Simulation summary

MgCd3Se2Te2 [P3m1]; WC; energy of formation -0.57 eV/atom
Y3PdAg2 [P4/mmm]; MACE-MPA-0 (machine-learned potential); energy of formation -0.53 eV/atom
Zn3Sb2 [R-3c]; r2SCAN; energy of formation 0.03 eV/atom; vs measured: Zn3Sb2 (phase not stated): formation enthalpy -30.5 kJ/mol, or -0.0632 eV/atom (298 K)
V2Se3 [P-31c]; PET-OMat-S (machine-learned potential); energy of formation -0.68 eV/atom
Ca2Au5Al2 [P4/mmm]; optPBE-vdW; energy of formation -0.65 eV/atom
GeBi4Se7 [P-3m1]; r2SCAN+rVV10; energy of formation -0.39 eV/atom
Pd2AuTe6 [P-31m]; PBEsol; energy of formation -0.28 eV/atom
Ti4CoPd [P4/mmm]; r2SCAN; energy of formation -0.37 eV/atom